With HISS, we obtain for Ga3PtTa2 [R-3m, no. 166] a min. optical phonon freq. at Γ (imag. as negative) of 40.34 cm^-1.

Calculations on V8N [Fm-3m, no. 225] with MACE-MPA-0 (machine-learned potential) yield a min. optical phonon freq. at Γ (imag. as negative) of -65.14 cm^-1.

Calculations on MgCdHg4Te6 [P3m1] with DFT (r2SCAN) yield a min. optical phonon freq. at Γ (imag. as negative) of 14.88 cm^-1.

With DFT (r2SCAN), we obtain for AlMoO4 [Cmmm, no. 65] (on the lattice of MoInO4) a min. optical phonon freq. at Γ (imag. as negative) of -245.0 cm^-1.

Calculations on AlGa2BP4 [P3m1, no. 156] (+3% biaxial strain in the (10-10) plane) with GFN1-xTB (tight binding) yield a min. optical phonon freq. at Γ (imag. as negative) of 65.33 cm^-1.

With DFT-LDA, we obtain for CuMgP [P63mc, no. 186] a min. optical phonon freq. at Γ (imag. as negative) of 119.2 cm^-1.

With r2SCAN+rVV10, we obtain for ZrMoSe3Te [P3m1] (at 1 GPa) a min. optical phonon freq. at Γ (imag. as negative) of 22.50 cm^-1.

With hybrid DFT (HSE06), we obtain for AlCuTe2 [R3m, no. 160] (+3% uniaxial strain along [1-100]) a min. optical phonon freq. at Γ (imag. as negative) of 41.71 cm^-1.